[B1WC] delafossite CuYO2 (R-3m), +2.4% (10-10) biaxial strain: calculated smallest direct gap = 4.027 eV
[DFT (PBEsol)] Ti8ZnC4 (I4/m): formation energy = -0.7 eV atom⁻¹
[DFT (PBEsol)] Ni5FeAs (P4/mmm), pressure: 2.5 GPa: cell length a = 3.555 Å, unit-cell parameter c = 6.387 Å, mass density = 8.725 g/cm^3, average nearest-neighbour interatomic distance = 2.362 Å, d_min(Fe–first shell) = 2.458 Å, first-shell Fe bond distance (max.) = 2.514 Å
[r2SCANh] BaSBr (Immm): calculated smallest direct gap = 3.416 eV
[PET-OMat-S (machine-learned potential)] SnZnCuAgSe4 (P1): volume = 25 Å^3/atom
[HSE06 hybrid DFT] V3Cr2Al (P4/mmm): calculated electronic band gap = 0.0 eV
[DFT (PBEsol)] LiAs3O8 (C2/m): formation energy = -1.3 eV atom⁻¹
[DFT-LDA] AuPd2V (P4/mmm) (remark: doubtful: it includes the strain energy of another functional's geometry): formation energy = -0.2 eV atom⁻¹
[DFT (PBEsol)] Lu2AsSb (R-3m), at the lattice parameters of Y2AsSb: average DOS within approximately ±0.2 eV of the Fermi level = 0.153 states/eV per atom, average Fermi velocity = 7.058 10⁵ m/s
[HSE03] Cr2NiCu (P4/mmm): net magnetic moment μ = 0.0 μB/atom
[HSE06 hybrid DFT] NbNi2 (I4/mmm): volume = 13 Å^3/atom
[r2SCAN+rVV10] LaH2Cl (R-3m): volume = 17 Å^3/atom
[MACE-MPA-0 (machine-learned potential)] MgGaCuPt (F-43m): lowest Γ-point phonon frequency excluding acoustic modes (imaginary reported as negative) = 85.06 cm^-1
[DFT (PBEsol)] Rb2CaMn2Te4 (C2/m): formation energy = -0.8 eV atom⁻¹
[HISS] MnFe2Ni2Ir7 (Cmm2): net magnetic moment μ = 1.3 μB/atom
[DFT (PBEsol)] SrAg2Se2 (C2/c), on the lattice of SrAg2Te2 (remark: doubtful): reciprocal of the direction-averaged inverse hole effective mass = 0.375 m_0
[DFT (PBEsol)] MoFe2Pt3 (P4/mmm): net magnetic moment μ = 1.1 μB/atom
[DFT-LDA] RhCrCoSe4 (Cm), uud state: net magnetic moment μ = 0.1 μB/atom
[r2SCAN meta-GGA] PtGe4S3Te2 (I4mm) (remark: doubtful): unit-cell parameter c = 29.78 Å
[TM] Sn3Ag2Au4 (C2/m): volume = 19 Å^3/atom
[DFT (PBEsol)] Ni3Pt4Pd (I4/mmm), +1.5% (110) biaxial strain: cell length a = 3.815 Å, unit-cell parameter c = 14.95 Å, mass density = 16.23 g/cm^3, average nearest-neighbour interatomic distance = 2.623 Å, d_min(Pd–first shell) = 2.661 Å, first-shell Pd bond distance (max.) = 2.734 Å
[PBEsol+DMFT] Al3CrCd2O8 (R-3m), sheared by +3.38% between the [11-20] and [0001] axes: maximum long-time d-shell magnetic moment in the paramagnetic phase = 2.967 μB, largest instantaneous d-electron local moment = 3.098 μB
[MACE-MPA-0 (machine-learned potential)] AlPd8 (I4/mmm), pressure: 1.5 GPa: volume = 15 Å^3/atom
[DFT (PBEsol)] RaCrS2 (P4/nmm), +3% biaxial strain in the (001) plane: strain energy Es = 19.47 meV per atom, mean in-plane normal stress in the tension-positive convention = 4.120 GPa